First-principles data

Q: What does GGA-PBE give for N$_{O}$ (3-fold site) in o-HfO$_2$ in Pca2$_1$, orthorhombic (1-in-16 replacement)?
A: The lattice constant a is 5.291 Å, the lattice constant b is 5.082 Å, the lattice constant c is 5.124 Å, the mean distance from the doped site to its 3 nearest neighbours is 2.159 Å and the change in volume per atom is 0.642 %.

Q: What does PBE+D3(BJ) give for InSb$_3$Se$_3$Te$_3$ in R3m, rhombohedral?
A: The lattice constant a is 4.157 Å and the lattice constant c is 56.95 Å.